Calculated properties

| compound | symmetry | system | functional | remark | result |
|---|---|---|---|---|---|
| wolframite-type MgWO₄ | P2/c | As_O (next to 1 W), 1 in every 16 substituted | DFT-PBEsol | doubtful: differences from other cells or methods may come from unequal k-meshes, smearings or other settings | largest local spin magnetic moment μ_spin 0.252 μ_B |
| hexagonal Ca₂Au₃Bi | P6/mmm | Mg_Ca (next to 12 Au and 2 Ca), 1 in every 12 substituted | DFT-PBEsol | doubtful | DOS near E_F (about ±0.4 eV) 0.375 states/eV per atom |
| trigonal Hf₃Zr₄TiN₈ | P3m1 | C_N (site 2 of 8), x_C = 12.5% | DFT-r2SCAN | - | lattice parameter along the a axis 3.155 Å; lattice parameter c 21.75 Å; average distance from the dopant site to its 6 nearest neighbors 2.264 Å; relative change in mean atomic volume 1.081 % |
| Hf5C4N | I4/m | (001) surface, 4.6 Å film | DFT-PBEsol | - | surface energy σ 2.08 J/m^2 |
| orthorhombic CdNiF₄ | Cmmm | - | DFT-r2SCAN | - | magnetic moment 0.33 μB/atom |
| trigonal InSnGaF₆ | P3 | Pb_In, x_Pb = 25% | rVV10 | - | lattice parameter along the a axis 5.813 Å; average distance from the dopant site to its 6 nearest neighbors 2.631 Å; relative change in mean atomic volume -2.881 % |
| tetragonal Hf₃Mn₂Ir | P4/mmm | (101) surface, 12.0-Å-thick slab | DFT (LDA) | doubtful: it includes the strain energy of another functional's geometry | surface energy σ 2.96 J/m^2 |
| monoclinic Sc₃SeTeS | C2/c | - | PET-OMAD-S (machine-learned potential) | - | bulk modulus K 85 GPa |
| monoclinic CoNi₂Cu₂ | C2 | - | PBEsol+DMFT | - | largest long-lived d-shell local moment in the paramagnetic state 1.239 μ_B; max. d-shell μ_inst 1.712 μ_B; quasiparticle mass renormalization 2.984 |
| RhPt3 | Pm-3m | (111) surface, 4.5 Å film | DFT-HSE06 | doubtful | DOS near E_F (about ±0.2 eV) 1.224 states/eV per atom |
| LaAg4Zn8 | C2/m | neutral Zn interstitial, 26-atom cell, from the pure elements | DFT-r2SCAN | - | E_form -0.87 eV |
| tetragonal Y₄InS₃ | I4/mmm | - | HSEsol | - | bulk modulus K 84 GPa |
| LuAuSi | P-6m2 | (11-20) surface, 8.5 Å film | DFT-HSE06 | - | work function 4.32 eV |
| tetragonal Ca₄AuZn | P4/mmm | V_Au⁰, supercell size: 24 atoms, reference: pure elements | DFT-r2SCAN | - | E_form 1.93 eV |
| monoclinic Ga₄NAs₃ | Pm | P_N, 1 in every 4 substituted | DFT-HSE06 | - | calculated E_LUMO − E_HOMO 0.058 eV |
| cubic TiRhCoZn | F4̄3m | (110) surface, 4.2-Å-thick slab | HISS | - | work function 4.42 eV |
| Sr5Ga9 | R-3m | Y substituting for Sr (16-fold site), 1 in 10 | DFT-PBEsol | - | DOS near E_F (about ±0.4 eV) 0.396 states/eV per atom |
| trigonal Co₂Pd₃Ni | P3m1 | - | DFT-HSE06 | - | magnetic moment 0.98 μB/atom |
| monoclinic In₄Ga₂B₂As₇N | Cm | dopants far apart | DFT-HSE06 | - | calculated E_LUMO − E_HOMO 0.000 eV |
| trigonal HfNb₃Mo₂N₆ | P3m1 | O_N (site 5 of 6), x_O = 16.7% | MS2 | - | DOS near E_F (about ±0.4 eV) 0.412 states/eV per atom |
| tetragonal Ba₂Sr₂SO₃ | I4/mmm | - | DFT-PBEsol | - | calculated band gap 1.63 eV |
| tetragonal Ir₃Co₅ | I4̄m2 | - | PET-OMat-S (machine-learned potential) | - | mean atomic volume 12.2 Å^3/atom |
| RuPtO4 | P21/c | (010) surface, 9.0 Å film | r²SCAN+SOC | doubtful: it includes the strain energy of another functional's geometry | surface energy σ 1.81 J/m^2 |
| ZrIr2Pd | P4/mmm | Sc substituting for Zr, 1 in 8 | DFT-r2SCAN | - | DOS near E_F (about ±0.4 eV) 0.668 states/eV per atom |
| CuInS₂ | - | thin (010)-oriented layer, slab thickness of about 8 Å, surface indexed in the ordered cell | DFT-HSE06 | - | calculated E_g (direct) 1.843 eV |
| orthorhombic Y₅Pt₂Ag | Fmmm | Co_Pt, 1 in every 8 substituted | DFT-r2SCAN | - | ΔE_sub 2.82 eV |
| rhombohedral Cd₄SnS₃Te₂ | R3m | - | DFT-PBEsol | - | formation energy -0.40 eV per atom |
| orthorhombic Ni₃CuAl₄ | Pmmm | Ni_Cu⁰, periodic cell with 32 atoms | DFT-r2SCAN | doubtful: the result may have an error that comes from the set-up or the analysis | average outward relaxation of the first-neighbor shell around the defect -0.015 Å |
| triclinic BiSb₃P₄S₄ | P1 | - | r²SCAN+D3(BJ) | - | mean atomic volume 26.5 Å^3/atom |
| hexagonal Mn₃Ge | - | Sc_Mn, 1 in every 18 substituted | DFT-HSE06 | - | DOS near E_F (about ±0.4 eV) 0.515 states/eV per atom; spin polarization ratio near the Fermi energy -46.42 %; total magnetic moment per cell 63.18 μ_B; largest local spin magnetic moment μ_spin 3.931 μ_B |
| cubic NiCuZnAl | F4̄3m | - | PET-OMat-S (machine-learned potential) | - | formation energy -0.31 eV per atom |
| Pb6Se5Te | P-3m1 | (10-10) surface, 11.3 Å film | PET-OMAD-S (machine-learned potential) | - | surface energy σ 0.45 J/m^2 |